Calculated properties

compound, symmetry, system, functional, enthalpy relative to the P6222 phase [meV atom⁻¹]
SiO2, P4_12_12, at 5 GPa, non-SCC DFTB (tight binding), -34.69
α-quartz-type CO2, -, at 9 GPa, DFT (r2SCAN), -225.8